| compound | symmetry | method | shear modulus of elasticity [GPa] | Young's modulus [GPa] |
|---|---|---|---|---|
| WTc2Si | P4/mmm, No. 123 | r2SCAN | 109 | 291 |
| L1₂-ordered Pt3Ag | - | r2SCAN | 64 | 176 |
| KW4N6 | Pmm2, No. 25 | r2SCAN | 72 | 187 |
| Co2Al5 | P6_3/mmc, No. 194 | r2SCAN | 95 | 231 |
| Li6YSb3 | R-3m | r2SCAN | 33 | 79 |
| Ti2Bi | I4/mmm, No. 139 | r2SCAN+rVV10 | 26 | 70 |
| ordered Mg0.5Zn0.5O | Pna2_1, No. 33 | r2SCAN | 46 | 124 |
| ordered Zn2In0.75Ga1.25O5 | P6_3/mmc, No. 194 | r2SCAN | 58 | 156 |